Computed values

r²SCAN gives Ta4Pd2N in Fd-3m a density of states at the Fermi level of 0.53 per eV per atom.